transition-state theory on HSE06-D3(BJ)//r2SCAN+rVV10 gives the reaction Hf(NO3)4 → Hf(NO3)3* + NO3* at a full inhibitor layer of (dimethylamino)trimethylsilane (bound by SiMe3(NMe2) + H* → SiC3H9* + C2H7N; 2.5 per nm²), less one molecule per cell, on a-HfO2 (6.7 OH/nm²) (1.19 nm² cell, gas at 10 Pa) (remark: not checked against measurements; one patch of a glass that a learned potential made; the product can fall back, so it assumes a further step that takes 1 s; with estimated vibrations) a log10 of the net rate per site in s⁻¹ at 150 °C, ignoring competing reactions of 1.0, a log10 of the net rate per site in s⁻¹ at 250 °C, ignoring competing reactions of 1.1 and a log10 of the net rate per site in s⁻¹ at 350 °C, ignoring competing reactions of -0.5. transition-state theory on rev-vdW-DF2//r2SCAN+rVV10 gives the reaction [C4H11O3P]* + Mo(cht)(CO)3 → [C4H11O3P]Mo(cht)(CO)2* + CO (Mo(cht)(CO)3 = tricarbonyl(cycloheptatriene)molybdenum) at a full inhibitor layer of butylphosphonic acid (bound by BuPO3H2 → PC4H10O3* + ½ H2; 5.4 per nm²) on bare W(110) (1.48 nm² cell, gas at 10 Pa) (remark: not checked against measurements; from a constrained structure, not a true saddle; the final products' energy is unknown; with estimated vibrations) a log10 of the net rate per site in s⁻¹ at 150 °C, ignoring competing reactions of -73.6, a log10 of the net rate per site in s⁻¹ at 250 °C, ignoring competing reactions of -60.4 and a log10 of the net rate per site in s⁻¹ at 350 °C, ignoring competing reactions of -51.4. transition-state theory on rev-vdW-DF2//r2SCAN+rVV10 gives the reaction Ru(tmm)(CO)3 → Ru(tmm)(CO)2* + CO* (Ru(tmm)(CO)3 = tricarbonyl(trimethylenemethane)ruthenium) at a full inhibitor layer of p-toluidine (bound by toluidine → C7H8N* + ½ H2; 5.6 per nm²) on bare TiN(100) (1.78 nm² cell, gas at 10 Pa) (remark: not checked against measurements; a surface atom is drawn up, over an unknown barrier; from a constrained structure, not a true saddle; its electronic state is in doubt; the final products' energy is unknown; with estimated vibrations) a log10 of the net rate per site in s⁻¹ at 150 °C, ignoring competing reactions of -79.3, a log10 of the net rate per site in s⁻¹ at 250 °C, ignoring competing reactions of -64.6 and a log10 of the net rate per site in s⁻¹ at 350 °C, ignoring competing reactions of -54.6. transition-state theory on optB88-vdW//r2SCAN+rVV10 predicts that the reaction [C8H18O3P]* + Mo(CO)6 → [C8H18O3P]Mo(CO)5* + CO at a full inhibitor layer of octylphosphonic acid (bound by OctPO3H2 + OH* → PC8H18O3* + H2O; 4.1 per nm²) on a-SiO2 (4.1 OH/nm²) (1.45 nm² cell, gas at 10 Pa) (remark: not checked against measurements; a higher saddle may lie on the way; one patch of a glass that a learned potential made; the slab has a lower form; with estimated vibrations) has a log10 of the net rate per site in s⁻¹ at 150 °C, ignoring competing reactions of -31.7, a log10 of the net rate per site in s⁻¹ at 250 °C, ignoring competing reactions of -25.7 and a log10 of the net rate per site in s⁻¹ at 350 °C, ignoring competing reactions of -21.6. transition-state theory on r2SCAN+rVV10 predicts that the reaction C4H9S* → C4H9* + S* at a full inhibitor layer of butanethiol (bound by BuSH → C4H9S* + ½ H2; 5.9 per nm²) on bare Cu(100) (1.01 nm² cell) (remark: this method missed its lab check on layers' densities and losses; the loss may only thin the layer; the product can fall back, so it assumes a further step that takes 1 s; the products may lie far above their lowest places; with estimated vibrations) has a log10 of the net rate per site in s⁻¹ at 150 °C, ignoring competing reactions of -2.5, a log10 of the net rate per site in s⁻¹ at 250 °C, ignoring competing reactions of -2.1, a log10 of the net rate per site in s⁻¹ at 350 °C, ignoring competing reactions of -1.7 and a log10 of the net rate per site in s⁻¹ at 450 °C, ignoring competing reactions of -1.5.